Simulation summary

With PBE0-D3(BJ), we obtain for the gas-phase reaction Y(OEt)3 → Y(OEt)2 + OEt a r(Y-O), leaving ligand, reactant geometry of 2.026 angstrom, a total Wiberg-Mayer bond order to the leaving ligand of 0.88, a relaxed stretching force constant of the bond being broken of 291 N/m, a QTAIM charge of the leaving ligand in the reactant of -0.75 e and a D_e to unrelaxed fragments of 454 kJ/mol. With PBE0-D3(BJ), we obtain for the gas-phase reaction YCp3(OMe2) → YCp3 + Me2O a r(Y-O), leaving ligand, reactant geometry of 2.550 angstrom, a total Wiberg-Mayer bond order to the leaving ligand of 0.24, a relaxed stretching force constant of the bond being broken of 36 N/m, a QTAIM charge of the leaving ligand in the reactant of 0.01 e and a D_e to unrelaxed fragments of 74 kJ/mol. With PBE0-D3(BJ), we obtain for the gas-phase reaction Y(acac)3 → Y(acac)2 + acac (acac: acetylacetonato) a r(Y-O), leaving ligand, reactant geometry of 2.243 angstrom, a total Wiberg-Mayer bond order to the leaving ligand of 0.87, a QTAIM charge of the leaving ligand in the reactant of -0.78 e and a D_e to unrelaxed fragments of 619 kJ/mol. With PBE0-D3(BJ), we obtain for the gas-phase reaction YCp2(OH) → YCp2 + OH a r(Y-O), leaving ligand, reactant geometry of 2.019 angstrom, a total Wiberg-Mayer bond order to the leaving ligand of 0.97, a relaxed stretching force constant of the bond being broken of 293 N/m, a QTAIM charge of the leaving ligand in the reactant of -0.75 e and a D_e to unrelaxed fragments of 524 kJ/mol.